Simulation summary

Al$_{3}$Cu$_{2}$ [P$\bar{3}$m1], nearest-neighbor $\mathrm{O_{i}}$–$\mathrm{V_{Al}}$ pair, Al(2d) vacancy / LAK + defect scattering theory (remark: not checked against measurements; only metastable, as the same atoms are lower as a pair) / Δρ$_{0}$,avg/c in the dilute limit: 32.7 μΩ cm per at.%
Al$_{2}$Ca [Fd$\bar{3}$m], one extra Ca atom, Al-site kick-out, with the displaced Al kept in the cell / PBEsol + defect scattering theory (remark: not checked against measurements; less reliable, as a host atom has left its site) / dρ_0/dc (c → 0): 24.9 μΩ cm per at.%
AlCu [C2/m], Cl at a vacancy of Cu near Cu on Al's site, in place of one Al atom on the 2d site, with β = 125° / PBEsol + defect scattering theory (remark: not checked against measurements) / Δρ$_{0}$,avg/c in the dilute limit: 26.6 μΩ cm per at.%
Rh2Si [Pnma], interstitial C next to a vacancy of Rh, vacancy on the 4c Rh site whose nearest neighbor is Si at 2.39 Å / LAK + defect scattering theory (remark: not checked against measurements) / Δρ$_{0}$,avg/c in the dilute limit: 67.7 μΩ cm per at.%
Al3Li [Pm-3m], interstitial C next to a vacancy of Al, in a hole beside the vacant site / LAK + defect scattering theory (remark: not checked against measurements) / dρ_0/dc (c → 0): 12.2 μΩ cm per at.%
Ni5Al3 [Cmmm], added Al atom, having taken the site of one Ni, which it pushed off, with the a axis shorter than b / r²SCAN + defect scattering theory (remark: not checked against measurements; less reliable, as a host atom has left its site; may depend on the cell's size) / Δρ$_{0}$,avg/c in the dilute limit: 48.1 μΩ cm per at.% / Δρ$_{0}$,a/c in the dilute limit: 36.0 μΩ cm per at.% / b-axis residual resistivity per atomic percent in the dilute limit: 71.3 μΩ cm per at.% / specific residual resistivity along the c axis (dilute limit): 36.9 μΩ cm per at.%
CoSi2 [Fm-3m], Hf on Si's site near Si on Co's site / PBEsol + defect scattering theory (remark: not checked against measurements) / dρ_0/dc (c → 0): 16.9 μΩ cm per at.%
NiSi [Pnma], one extra Cl atom, Si-site kick-out, with the displaced Si kept in the cell / r²SCAN + defect scattering theory (remark: not checked against measurements; less reliable, as a host atom has left its site; another form has nearly the same energy) / Δρ$_{0}$,avg/c in the dilute limit: 52.0 μΩ cm per at.% / Δρ$_{0}$,a/c in the dilute limit: 43.2 μΩ cm per at.% / b-axis residual resistivity per atomic percent in the dilute limit: 53.5 μΩ cm per at.% / specific residual resistivity along the c axis (dilute limit): 59.2 μΩ cm per at.%
PdSi [Pnma], rearranged defect that replaces one Si with C / PBEsol + defect scattering theory (remark: not checked against measurements; less reliable, as a host atom has left its site) / Δρ$_{0}$,avg/c in the dilute limit: 45.1 μΩ cm per at.%
Al$_{3}$Ta [I4/mmm], nearest-neighbor $\mathrm{N_{i}}$–$\mathrm{V_{Al}}$ pair, Al(2b) vacancy in the D0₂₂ phase / PBEsol + defect scattering theory (remark: not checked against measurements; only the initial slope, as a whole at.% may add far less; may not be converged with the cell's size; spin-orbit coupling would change it) / Δρ$_{0}$,avg/c in the dilute limit: 57.4 μΩ cm per at.%
Si$_{2}$Ta [P6$_{2}$22], nearest-neighbor $\mathrm{H_{i}}$–$\mathrm{V_{Ta}}$ pair / RPBE + defect scattering theory (remark: not checked against measurements) / Δρ$_{0}$,avg/c in the dilute limit: 64.0 μΩ cm per at.%
Al$_{3}$Pd$_{2}$ [P$\bar{3}$m1], nearest-neighbor $\mathrm{N_{i}}$–$\mathrm{V_{Al}}$ pair, V_Al on the 1a site / PBEsol + defect scattering theory (remark: not checked against measurements; only metastable, as the same atoms are lower as a pair) / Δρ$_{0}$,avg/c in the dilute limit: 38.6 μΩ cm per at.%
Mo$_{5}$Si$_{3}$ [I4/mcm], nearest-neighbor $\mathrm{N_{i}}$–$\mathrm{V_{Mo}}$ pair, vacancy on the 16k Mo site, in a hole beside the vacant site / RPBE + defect scattering theory (remark: not checked against measurements) / Δρ$_{0}$,avg/c in the dilute limit: 59.8 μΩ cm per at.%
Al$_{3}$V [I4/mmm], nearest-neighbor $\mathrm{C_{i}}$–$\mathrm{v_{V}}$ pair, TiAl3 prototype, Pearson symbol tI8 / LAK + defect scattering theory (remark: not checked against measurements; only the initial slope, as a whole at.% may add far less; may not be converged with the cell's size; probably only metastable against splitting into two defects) / Δρ$_{0}$,avg/c in the dilute limit: 886 μΩ cm per at.%